Calculated properties

C18H14ClP (P-1); r²SCAN+rVV10; nearest neighbours (C–H) 1.08 Å; nearest neighbours (C–C) 1.39 Å; nearest neighbours (C–Cl) 1.74 Å; nearest neighbours (C–P) 1.82 Å
Nb12Al3Sn (#47); r2SCAN; nearest neighbours (Nb–Nb) 2.49 Å; nearest neighbours (Nb–Al) 2.86 Å; nearest neighbours (Nb–Sn) 2.95 Å